First-principles data

BN (F-43m), vacancy of B next to interstitial H, charge -1, spin 1/2, about Cs symmetry, nucleus: B with 4 N at 1.53 to 1.58 Å, 1.53 Å from the atom with the most spin, mean of 2 alike
functional: DD-PBE0 on HSE06 geometries
isotropic ¹¹B hyperfine coupling constant: -17.7 MHz
b(¹¹B) (A∥ = a + 2b): 2.90 MHz
boron-11 quadrupole coupling constant (QCC): 0.39 MHz
local spin population from Voronoi analysis: -0.005 electrons